We ran rev-vdW-DF2 on CCHCC on the (110) surface of molybdenum and found that its net QTAIM charge on the adsorbate is -2.01 e, its adsorbate-induced work function change, one adsorbate per 1.12 nm² is -0.03 eV and its wavenumber of the stiffest harmonic adsorbate mode is 3008 cm⁻¹.